Calculated properties

Compound; Case; Functional; Remark; Change from spin-orbit coupling in the Fermi level's depth in the band (undoped host with as many holes in rigid bands) [eV]
Si-doped InAs (F-43m, 6.6×10²⁰ cm⁻³, 3.7% of As sites substituted); periodic array of neutral dopants, at the undoped r2SCAN+rVV10 lattice; DFT-r2SCAN; not checked against measurements; 0.097